| Crystal | Symmetry | Functional | Remark | Result |
|---|---|---|---|---|
| rock-salt YBi | Fm-3m | r2SCAN+D4 | - | magnetic moment per atom 0.00 Bohr magnetons per atom |
| Ag3SbSe2S2 | C2 | DD-r2SCANH with spin-orbit coupling | - | calculated band gap 1.07 eV |
| CaSnO3 | R-3 | DFT-r2SCAN | - | average potential for lithium uptake down to 1.5 V 1.78 V; capacity for lithium uptake on discharge to 1.5 V 86 mAh/g; volume change on Li uptake down to 1.5 V 6 %; proportion of total capacity available from complete Sn reduction 100 % |
| Fe9ZnGe2 | I4/mmm | DFT-r2SCAN | - | density ρ 8.16 g/cm3; E_hull (compound itself excluded from the hull) 51 meV/atom; atomization energy per atom 4.28 eV atom⁻¹; total density of states (TDOS) at EF 0.50 per eV per atom |
| MnAl3 | Cmcm | DFT-r2SCAN | - | magnetic moment per atom 0.00 Bohr magnetons per atom |
| Ta9O21(PO4) | I-4 | G0W0@HSE06 | - | smallest direct quasiparticle gap from G0W0 on top of HSE06 5.31 eV; Eg^dir − Eg (HSE06+G0W0) 0.10 eV |
| NbVSi4 | P2 | DFT-r2SCAN | - | bulk modulus 184 GPa |
| NaCl-type YSb | - | DFT-r2SCAN | - | shear modulus 40.4 GPa; Young's modulus E 100 GPa |
| Pb3CdSe4(01-18) slab | R-3m | r2SCAN+rVV10 | - | surface formation energy 0.41 J/m2 |
| Ba2CeMnO5 | Cmc21 | a test of r2SCAN+U's magnetic order (no splitting calculated) | not an altermagnet | average altermagnetic splitting ⟨ΔE⟩ from HSE06 0.000 eV |
| GdNi2Ga | Pnma | DFT-r2SCAN | - | bulk modulus 111 GPa |
| BaLa2O4 | Pnma | DFT-HSE06 | - | heat of formation -3.25 eV atom⁻¹ |